Simulation summary

Calculations on the reaction O-SiMe3* + NH3 → O-H* + SiMe3(NH2) (inhibitor's displacement; following O-H* + SiMe3(NMe2) → O-SiMe3* + HNMe2; the grafted Si is bonded to one O of the surface) on hydroxylated (0001) surface of α-Al₂O₃ with a bridging OH density of 15.3 nm⁻² (slab model with a 1.37 nm² lateral cell) with transition-state theory on rev-vdW-DF2//r2SCAN+rVV10 (remark: not checked against measurements) yield a log10 of the rate constant of crossing the barrier in s⁻¹ (from the adsorbed state, 300 °C) of -6.8 and a log10 of the rate constant of crossing the barrier in s⁻¹ (from the adsorbed state, 400 °C) of -4.1. With transition-state theory on ωB97M-V//r2SCAN+rVV10, we obtain for the reaction NH2* → NH* + H* (decomposition of an adsorbed fragment; the group's H moves to a surface C atom that is bonded to its site) at two bonded surface atoms (Si-NH2 and bare C) on otherwise H-saturated 4H-SiC(112̄0) (slab model with a 1.07 nm² lateral cell) (remark: r2SCAN+rVV10 missed its lab check on barriers) a log10 of the rate constant of crossing the barrier in s⁻¹ (1100 °C) of 4.6, a log10 of the rate constant of crossing the barrier in s⁻¹ (1350 °C) of 5.8 and a log10 of the rate constant of crossing the barrier in s⁻¹ (1600 °C) of 6.8.